Relaxed structures from a DFT study of an ordered alloy with Bi on 1 of 16 Cu sites in Cu (Fm-3m); neutral Cu15Bi cell of symmetry Im-3m, in tension along [110]

They can include metastable forms, forms that only their symmetry keeps from distorting, and reference structures, such as a clean host or a free molecule. Many lattices were held, and may come from another functional.

The crystal with its guest (Cu15Bi), relaxed in r2SCAN with the lattice free:
{"group": "Im-3m", "cell": {"a": 7.355}, "sites": [["Bi", "2a", 0, 0, 0], ["Cu", "6b", 0, 0, 0.5], ["Cu", "24h", 0, 0.2605, 0.2605]]}

The crystal with its guest (Cu15Bi), relaxed in r2SCAN with its tensile strain held at 1% and its other strains free:
{"group": "Fmmm", "cell": {"a": 7.29, "b": 10.414, "c": 10.506}, "sites": [["Bi", "4b", 0, 0, 0.5], ["Cu", "4a", 0, 0, 0], ["Cu", "8c", 0, 0.25, 0.25], ["Cu", "8h", 0, 0.2398, 0], ["Cu", "8i", 0, 0, 0.2401], ["Cu", "32p", 0.2394, 0.1302, 0.1307]]}

The crystal with its guest (Cu15Bi), relaxed in r2SCAN with its tensile strain held at 2.5% and its other strains free:
{"group": "Fmmm", "cell": {"a": 7.191, "b": 10.44, "c": 10.662}, "sites": [["Bi", "4b", 0, 0, 0.5], ["Cu", "4a", 0, 0, 0], ["Cu", "8c", 0, 0.25, 0.25], ["Cu", "8h", 0, 0.2401, 0], ["Cu", "8i", 0, 0, 0.2411], ["Cu", "32p", 0.2391, 0.1302, 0.1313]]}

The crystal with its guest (Cu15Bi), relaxed in r2SCAN with its tensile strain held at 5% and its other strains free:
{"group": "Fmmm", "cell": {"a": 7.012, "b": 10.489, "c": 10.922}, "sites": [["Bi", "4b", 0, 0, 0.5], ["Cu", "4a", 0, 0, 0], ["Cu", "8c", 0, 0.25, 0.25], ["Cu", "8h", 0, 0.2408, 0], ["Cu", "8i", 0, 0, 0.2435], ["Cu", "32p", 0.2383, 0.13, 0.1323]]}

The crystal with its guest (Cu15Bi), relaxed in r2SCAN with its tensile strain held at 10% and its other strains free:
{"group": "Fmmm", "cell": {"a": 6.55, "b": 10.716, "c": 11.442}, "sites": [["Bi", "4b", 0, 0, 0.5], ["Cu", "4a", 0, 0, 0], ["Cu", "8c", 0, 0.25, 0.25], ["Cu", "8h", 0, 0.2434, 0], ["Cu", "8i", 0, 0, 0.2491], ["Cu", "32p", 0.2352, 0.1301, 0.1332]]}

The crystal with its guest (Cu15Bi), relaxed in r2SCAN with its tensile strain held at 6.25% and its other strains free:
{"group": "Fmmm", "cell": {"a": 6.918, "b": 10.52, "c": 11.052}, "sites": [["Bi", "4b", 0, 0, 0.5], ["Cu", "4a", 0, 0, 0], ["Cu", "8c", 0, 0.25, 0.25], ["Cu", "8h", 0, 0.2413, 0], ["Cu", "8i", 0, 0, 0.2448], ["Cu", "32p", 0.2377, 0.13, 0.1326]]}

The crystal with its guest (Cu15Bi), relaxed in r2SCAN with its tensile strain held at 6.88% and its other strains free:
{"group": "Fmmm", "cell": {"a": 6.869, "b": 10.537, "c": 11.117}, "sites": [["Bi", "4b", 0, 0, 0.5], ["Cu", "4a", 0, 0, 0], ["Cu", "8c", 0, 0.25, 0.25], ["Cu", "8h", 0, 0.2415, 0], ["Cu", "8i", 0, 0, 0.2455], ["Cu", "32p", 0.2373, 0.1299, 0.1328]]}

The crystal with its guest (Cu15Bi), relaxed in r2SCAN with its tensile strain held at 8.75% and its other strains free:
{"group": "Fmmm", "cell": {"a": 6.706, "b": 10.605, "c": 11.312}, "sites": [["Bi", "4b", 0, 0, 0.5], ["Cu", "4a", 0, 0, 0], ["Cu", "8c", 0, 0.25, 0.25], ["Cu", "8h", 0, 0.2423, 0], ["Cu", "8i", 0, 0, 0.2477], ["Cu", "32p", 0.2361, 0.1298, 0.1331]]}

The crystal with its guest (Cu15Bi), relaxed in r2SCAN with its tensile strain held at 8.12% and its other strains free:
{"group": "Fmmm", "cell": {"a": 6.766, "b": 10.577, "c": 11.246}, "sites": [["Bi", "4b", 0, 0, 0.5], ["Cu", "4a", 0, 0, 0], ["Cu", "8c", 0, 0.25, 0.25], ["Cu", "8h", 0, 0.242, 0], ["Cu", "8i", 0, 0, 0.247], ["Cu", "32p", 0.2365, 0.1298, 0.1331]]}

The crystal with its guest (Cu15Bi), relaxed in r2SCAN with its tensile strain held at 7.5% and its other strains free:
{"group": "Fmmm", "cell": {"a": 6.818, "b": 10.556, "c": 11.182}, "sites": [["Bi", "4b", 0, 0, 0.5], ["Cu", "4a", 0, 0, 0], ["Cu", "8c", 0, 0.25, 0.25], ["Cu", "8h", 0, 0.2418, 0], ["Cu", "8i", 0, 0, 0.2462], ["Cu", "32p", 0.237, 0.1299, 0.1329]]}

The crystal with its guest (Cu15Bi), relaxed in PBEsol with the lattice free:
{"group": "Im-3m", "cell": {"a": 7.325}, "sites": [["Bi", "2a", 0, 0, 0], ["Cu", "6b", 0, 0, 0.5], ["Cu", "24h", 0, 0.26, 0.26]]}

The crystal with its guest (Cu15Bi), relaxed in PBEsol with its tensile strain held at 1% and its other strains free:
{"group": "Fmmm", "cell": {"a": 7.261, "b": 10.373, "c": 10.463}, "sites": [["Bi", "4a", 0, 0, 0], ["Cu", "4b", 0, 0, 0.5], ["Cu", "8c", 0, 0.25, 0.25], ["Cu", "8h", 0, 0.2402, 0.5], ["Cu", "8i", 0, 0, 0.2594], ["Cu", "32p", 0.2399, 0.13, 0.3695]]}

The crystal with its guest (Cu15Bi), relaxed in PBEsol with its tensile strain held at 2.5% and its other strains free:
{"group": "Fmmm", "cell": {"a": 7.164, "b": 10.393, "c": 10.619}, "sites": [["Bi", "4a", 0, 0, 0], ["Cu", "4b", 0, 0, 0.5], ["Cu", "8c", 0, 0.25, 0.25], ["Cu", "8h", 0, 0.2405, 0.5], ["Cu", "8i", 0, 0, 0.2585], ["Cu", "32p", 0.2396, 0.1299, 0.3689]]}

The crystal with its guest (Cu15Bi), relaxed in PBEsol with its tensile strain held at 5% and its other strains free:
{"group": "Fmmm", "cell": {"a": 6.986, "b": 10.442, "c": 10.878}, "sites": [["Bi", "4a", 0, 0, 0], ["Cu", "4b", 0, 0, 0.5], ["Cu", "8c", 0, 0.25, 0.25], ["Cu", "8h", 0, 0.2412, 0.5], ["Cu", "8i", 0, 0, 0.2562], ["Cu", "32p", 0.2389, 0.1298, 0.368]]}

The crystal with its guest (Cu15Bi), relaxed in PBEsol with its tensile strain held at 7.5% and its other strains free:
{"group": "Fmmm", "cell": {"a": 6.793, "b": 10.512, "c": 11.137}, "sites": [["Bi", "4a", 0, 0, 0], ["Cu", "4b", 0, 0, 0.5], ["Cu", "8c", 0, 0.25, 0.25], ["Cu", "8h", 0, 0.242, 0.5], ["Cu", "8i", 0, 0, 0.2536], ["Cu", "32p", 0.2377, 0.1297, 0.3674]]}

The crystal with its guest (Cu15Bi), relaxed in PBEsol with its tensile strain held at 10% and its other strains free:
{"group": "Fmmm", "cell": {"a": 6.543, "b": 10.646, "c": 11.395}, "sites": [["Bi", "4a", 0, 0, 0], ["Cu", "4b", 0, 0, 0.5], ["Cu", "8c", 0, 0.25, 0.25], ["Cu", "8h", 0, 0.2434, 0.5], ["Cu", "8i", 0, 0, 0.2509], ["Cu", "32p", 0.2361, 0.1299, 0.367]]}

The crystal with its guest (Cu15Bi), relaxed in PBEsol with its tensile strain held at 6.25% and its other strains free:
{"group": "Fmmm", "cell": {"a": 6.893, "b": 10.472, "c": 11.007}, "sites": [["Bi", "4a", 0, 0, 0], ["Cu", "4b", 0, 0, 0.5], ["Cu", "8c", 0, 0.25, 0.25], ["Cu", "8h", 0, 0.2416, 0.5], ["Cu", "8i", 0, 0, 0.2549], ["Cu", "32p", 0.2383, 0.1298, 0.3676]]}

The crystal with its guest (Cu15Bi), relaxed in PBEsol with its tensile strain held at 6.8% and its other strains free:
{"group": "Fmmm", "cell": {"a": 6.853, "b": 10.484, "c": 11.064}, "sites": [["Bi", "4a", 0, 0, 0], ["Cu", "4b", 0, 0, 0.5], ["Cu", "8c", 0, 0.25, 0.25], ["Cu", "8h", 0, 0.2417, 0.5], ["Cu", "8i", 0, 0, 0.2543], ["Cu", "32p", 0.2381, 0.1297, 0.3675]]}

The crystal with its guest (Cu15Bi), relaxed in RPBE with the lattice free:
{"group": "Im-3m", "cell": {"a": 7.556}, "sites": [["Bi", "2a", 0, 0, 0], ["Cu", "6b", 0, 0, 0.5], ["Cu", "24h", 0, 0.2605, 0.2605]]}

The crystal with its guest (Cu15Bi), relaxed in RPBE with its tensile strain held at 1% and its other strains free:
{"group": "Fmmm", "cell": {"a": 7.495, "b": 10.698, "c": 10.793}, "sites": [["Bi", "4b", 0, 0, 0.5], ["Cu", "4a", 0, 0, 0], ["Cu", "8c", 0, 0.25, 0.25], ["Cu", "8h", 0, 0.2397, 0], ["Cu", "8i", 0, 0, 0.2401], ["Cu", "32p", 0.2395, 0.1302, 0.1307]]}

The crystal with its guest (Cu15Bi), relaxed in RPBE with its tensile strain held at 2.5% and its other strains free:
{"group": "Fmmm", "cell": {"a": 7.398, "b": 10.717, "c": 10.953}, "sites": [["Bi", "4b", 0, 0, 0.5], ["Cu", "4a", 0, 0, 0], ["Cu", "8c", 0, 0.25, 0.25], ["Cu", "8h", 0, 0.24, 0], ["Cu", "8i", 0, 0, 0.241], ["Cu", "32p", 0.2393, 0.1301, 0.1313]]}

The crystal with its guest (Cu15Bi), relaxed in RPBE with its tensile strain held at 5% and its other strains free:
{"group": "Fmmm", "cell": {"a": 7.225, "b": 10.761, "c": 11.22}, "sites": [["Bi", "4b", 0, 0, 0.5], ["Cu", "4a", 0, 0, 0], ["Cu", "8c", 0, 0.25, 0.25], ["Cu", "8h", 0, 0.2405, 0], ["Cu", "8i", 0, 0, 0.2432], ["Cu", "32p", 0.2386, 0.13, 0.1323]]}

The crystal with its guest (Cu15Bi), relaxed in RPBE with its tensile strain held at 6.25% and its other strains free:
{"group": "Fmmm", "cell": {"a": 7.132, "b": 10.787, "c": 11.354}, "sites": [["Bi", "4b", 0, 0, 0.5], ["Cu", "4a", 0, 0, 0], ["Cu", "8c", 0, 0.25, 0.25], ["Cu", "8h", 0, 0.2409, 0], ["Cu", "8i", 0, 0, 0.2445], ["Cu", "32p", 0.2381, 0.1299, 0.1327]]}

The crystal with its guest (Cu15Bi), relaxed in RPBE with its tensile strain held at 10% and its other strains free:
{"group": "Fmmm", "cell": {"a": 6.79, "b": 10.942, "c": 11.755}, "sites": [["Bi", "4b", 0, 0, 0.5], ["Cu", "4a", 0, 0, 0], ["Cu", "8c", 0, 0.25, 0.25], ["Cu", "8h", 0, 0.2424, 0], ["Cu", "8i", 0, 0, 0.2487], ["Cu", "32p", 0.2359, 0.1299, 0.1334]]}

The crystal with its guest (Cu15Bi), relaxed in RPBE with its tensile strain held at 8.75% and its other strains free:
{"group": "Fmmm", "cell": {"a": 6.92, "b": 10.867, "c": 11.621}, "sites": [["Bi", "4b", 0, 0, 0.5], ["Cu", "4a", 0, 0, 0], ["Cu", "8c", 0, 0.25, 0.25], ["Cu", "8h", 0, 0.2418, 0], ["Cu", "8i", 0, 0, 0.2473], ["Cu", "32p", 0.2368, 0.1299, 0.1333]]}

The crystal with its guest (Cu15Bi), relaxed in RPBE with its tensile strain held at 8.12% and its other strains free:
{"group": "Fmmm", "cell": {"a": 6.984, "b": 10.836, "c": 11.554}, "sites": [["Bi", "4b", 0, 0, 0.5], ["Cu", "4a", 0, 0, 0], ["Cu", "8c", 0, 0.25, 0.25], ["Cu", "8h", 0, 0.2414, 0], ["Cu", "8i", 0, 0, 0.2466], ["Cu", "32p", 0.2371, 0.1298, 0.1332]]}

The crystal with its guest (Cu15Bi), relaxed in RPBE with its tensile strain held at 7.5% and its other strains free:
{"group": "Fmmm", "cell": {"a": 7.034, "b": 10.819, "c": 11.487}, "sites": [["Bi", "4b", 0, 0, 0.5], ["Cu", "4a", 0, 0, 0], ["Cu", "8c", 0, 0.25, 0.25], ["Cu", "8h", 0, 0.2412, 0], ["Cu", "8i", 0, 0, 0.2459], ["Cu", "32p", 0.2375, 0.1299, 0.1331]]}
